PBEsol gives orthorhombic AlCa$_{2}$Si (space group Amm2) a DOS within ~0.2 eV of E$_{F}$ of 0.372 states/eV per atom, a ⟨v$_{F}$⟩ of 3.879 10⁵ m/s, a shear modulus (VRH average) of 33.63 GPa, a VRH Young's modulus of 81.35 GPa, a direction-averaged ω$_{p}$ of 2.565 eV and a direction-averaged ρλ of 32.54 10⁻¹⁶ Ω m².
WC gives tetragonal Ni$_{2}$CuW (space group I$\bar{4}$m2) a DOS within ~0.2 eV of E$_{F}$ of 0.934 states/eV per atom and a ⟨v$_{F}$⟩ of 2.187 10⁵ m/s.
PET-MAD-S 1.6 (machine-learned potential) gives rhombohedral ordered Mg$_{0.2}$Cd$_{0.8}$Te (space group R3m) a lowest optical phonon frequency at Γ (imaginary shown as negative) of 16.92 cm^-1.
rVV10 gives trigonal ordered Ga$_{0.875}$Al$_{0.125}$S (space group P3m1) (+1% uniaxial strain along [11-20]) (remark: without LO-TO splitting) a highest-frequency Γ mode without LO–TO splitting of 433 cm^-1.